Computed values

Formula  System  Theory  Remark  Lower limit of log10 of the uptake rate on oxidised Cu over that on SiO2 (150 °C)  Upper limit of log10 of the uptake rate on oxidised Cu over that on SiO2 (150 °C)
Cu2O(100) with 5.6 bridging OH per nm² (a model of copper's native oxide) versus amorphous SiO2 with 4.1 OH per nm²  initial uptake of (ethylcyclopentadienyl)(pyrrolyl)ruthenium with no inhibitor, precursor at 10 Pa  transition-state theory on rev-vdW-DF2//r²SCAN+rVV10 (no better than guessing on published processes)  this method missed its lab check on sticking probabilities; first steps on ideal surfaces, not a film's selectivity; one patch of a glass that a learned potential made; the limits are for a further step that takes 1 s or no time; the slab has a lower form; this approach missed its lab check on selectivity; uptake on SiO2 is rough; uptake on oxidised Cu may be too high  -10.1  -3.2